formula; symmetry; system; theory; remark; substitution energy [eV]
CdHgZn2Se4; Pmm2; Li substituting for Hg, 1 in 4; r2SCAN; -; -1.09
ordered GeS₀.₅Se₀.₅; P3m1, no. 156; As_S center (site 1 of 3), substituted fraction x = 1/12; LDA; doubtful: it includes the strain energy of another functional's geometry; 0.87